Calculated properties

Crystal; Space group; System; Theory; Computed minimum direct energy gap [eV]
Al2PAs; P-4m2, No. 115; +2.4% uniaxial strain along [001], other dimensions held; HSE06 hybrid DFT; 2.226